polar orthorhombic ZrO2 (space group 29) with a cation-site Si fraction of 6.25%, coherent with the (111) plane of the polar phase at +1% biaxial strain, in its own most stable orientation, one SQS supercell (Zr30Si2O64); r2SCAN+rVV10 (remark: the best-oriented polar phase is strongly distorted); mean Si charge state from Bader partitioning, positive for electron loss: 3.30 e; mean Zr charge state from Bader partitioning, positive for electron loss: 2.69 e; mean O charge state from Bader partitioning, positive for electron loss: -1.36 e
Ta-substituted 2H-MoS2 (P63/mmc, 2% of Mo replaced, N_Ta = 3.7×10²⁰ cm⁻³), layered bulk, neutral dopants in a periodic supercell, undoped r2SCAN+rVV10 lattice parameters, without SOC; TASK on r2SCAN+rVV10 geometries (remark: not checked against measurements); number of free holes per dopant atom: 1